Simulation summary

## CsSnBr3 (P4/mbm, #127)
r²SCAN+rVV10 results
electrons per atom (filled shells, Cs 5p): 6.0
band centre from the valence band top (filled shells, Cs 5p): -9.27 eV
electrons per atom (filled shells, Sn 5s): 1.9
band centre from the valence band top (filled shells, Sn 5s): -6.46 eV
electrons per atom (filled shells, Sn 5p): 1.5
electrons per atom (filled shells, Br 4p): 5.5

## Rb2UNpSe6 (Fm-3m, #225)
r²SCAN+rVV10 results
electrons per atom (filled shells, Rb 4p): 6.0
band centre from the valence band top (filled shells, Rb 4p): -10.84 eV
electrons per atom (filled shells, U 6d): 2.9
electrons per atom (filled shells, U 5f): 2.9
band centre from the valence band top (filled shells, U 5f): -1.67 eV
electrons per atom (filled shells, Np 6d): 2.5

## Fr2AgScF6 (Fm-3m, #225)
r2SCAN results
electrons per atom (filled shells, Ag 4d): 10
band centre from the valence band top (filled shells, Ag 4d): -0.59 eV
electrons per atom (filled shells, Sc 3d): 1.0
band centre from the valence band top (filled shells, Sc 3d): -3.74 eV
electrons per atom (filled shells, F 2p): 5.7
band centre from the valence band top (filled shells, F 2p): -2.98 eV

## Ti3Mn4Al (P4/mmm, #123)
r2SCAN results
electrons per atom (filled shells, Ti 3d): 3.0
band centre from the Fermi level (filled shells, Ti 3d): -1.64 eV
electrons per atom (filled shells, Mn 3d): 5.8
band centre from the Fermi level (filled shells, Mn 3d): -2.30 eV
electrons per atom (filled shells, Al 3p): 2.6
band centre from the Fermi level (filled shells, Al 3p): -3.48 eV

## HfNiIr (P63/mmc, #194)
r2SCAN results
electrons per atom (filled shells, Hf 5d): 3.1
band centre from the Fermi level (filled shells, Hf 5d): -3.20 eV
electrons per atom (filled shells, Ni 3d): 8.8
band centre from the Fermi level (filled shells, Ni 3d): -2.01 eV
electrons per atom (filled shells, Ir 5d): 8.0
band centre from the Fermi level (filled shells, Ir 5d): -3.16 eV

## Mg2ZnAl (Cm)
r2SCAN results
electrons per atom (filled shells, Zn 3d): 10
band centre from the Fermi level (filled shells, Zn 3d): -7.71 eV
electrons per atom (filled shells, Al 3p): 3.2
band centre from the Fermi level (filled shells, Al 3p): -3.28 eV

## Ba2Pd6GeBi (C2/m, #12)
r2SCAN results
electrons per atom (filled shells, Ge 4p): 3.0
band centre from the Fermi level (filled shells, Ge 4p): -3.28 eV
electrons per atom (filled shells, Bi 6s): 1.7
band centre from the Fermi level (filled shells, Bi 6s): -11.46 eV
electrons per atom (filled shells, Bi 6p): 3.8
band centre from the Fermi level (filled shells, Bi 6p): -2.93 eV

## C10H12F4I2N2O2 (P21/c, #14)
r²SCAN+rVV10 results
electrons per atom (filled shells, N 2p): 2.5
band centre from the valence band top (filled shells, N 2p): -7.08 eV
electrons per atom (filled shells, I 5p): 4.9
band centre from the valence band top (filled shells, I 5p): -1.75 eV
electrons per atom (filled shells, F 2p): 5.1
band centre from the valence band top (filled shells, F 2p): -6.88 eV